Calculated properties

ordered Sn<sub>0.5</sub>Ge<sub>0.5</sub>Sb<sub>2</sub>Te<sub>4</sub> (Cm, No. 8), 2D sheet, 1 layer by rVV10 → calculated smallest valence-to-conduction band gap at the same k-point 0.399 eV
InGa<sub>5</sub>N<sub>6</sub> (Cm, No. 8), N-site O (O<sub>N</sub>) (site 1 of 6), 1 in 18 by PBE+D3 (remark: doubtful: it includes the strain energy of another functional's geometry) → substitution energy E<sub>sub</sub> -1.5 eV
ordered NbAs<sub>0.5</sub>P<sub>0.5</sub> (Pc, No. 7), (010) surface, 9.6 Å film by GGA-PBEsol → mean nearest-neighbor separation 2.495 Å, film thickness (nucleus to nucleus) 8.696 Å, minimum nearest-neighbour distance 2.384 Å
CoCuSi<sub>4</sub> (R-3m, No. 166), neutral Co interstitial (Co<sub>i</sub>), 24-atom cell by r2SCAN+rVV10 → electronic density of states near the Fermi level (within about 0.4 eV) 0.223 states/eV per atom
epsilon-dititanium nitride (P4<sub>2</sub>/mnm, No. 136), (100) surface, 14.9 Å film by GGA-PBE → mean nearest-neighbor separation 2.061 Å, film thickness (nucleus to nucleus) 13.87 Å, minimum nearest-neighbour distance 1.979 Å
CdHgZnS3 (P3m1), neutral Hg vacancy (site 2 of 2), 36-atom cell by HSE (remark: doubtful: the moment doesn't fit the electron count, so bands are partly filled on this k-mesh) → calculated width of the largest electronic gap close to E<sub>F</sub> 1.256 eV, calculated energy of the lowest unoccupied state relative to the highest occupied state 0.000 eV, net μ<sub>spin</sub> per cell 1 μ_B, maximum spin magnetic moment on a single atom 0.141 μ_B
CoNiGe<sub>2</sub> (Pmc2<sub>1</sub>, No. 26) by DFT-LDA → lattice constant a 3.338 Å, b lattice parameter 5.794 Å, cell parameter along the c axis 5.190 Å
cesium hexachlororhenate(IV) (Fm-3m, No. 225), neutral vacant Cs site (Va<sub>Cs</sub>), 36-atom cell, from the pure elements by r²SCAN → formation enthalpy 5.0 eV